one-shot HSE06 on r2SCAN+rVV10 orbitals and geometries gives an unsupported (100) nanosheet comprising 8 cationic layers of t-Hf0.5Zr0.5O2 (P42/nmc) (indices based on a 3.6 × 3.6 × 5.2 Å unit cell, layered Hf/Zr ordering, 1 adsorbed NH3 per face, 37 Å² surface cell) (remark: not checked against measurements; the bare film is only metastable; it may have no barrier to the lower form; only metastable) a ΔE per adsorbed NH3 with respect to the clean film (negative when adsorption is favored) of -1.479 eV.